Formula; Symmetry; System; Functional; Remark; ω_max(Γ) [cm^-1]
Hf3NbNi2; Fmm2; -; PBEsol; without LO-TO splitting; 261
VMoF6; R-3; +2.25% uniaxial strain along [11-20]; r2SCAN; without LO-TO splitting; 530
Mg3CdSe2STe; Cm; -; PBEsol; without LO-TO splitting; 306
WMoRu5Ag; Amm2; -; SevenNet-0 (machine-learned potential); without LO-TO splitting; 234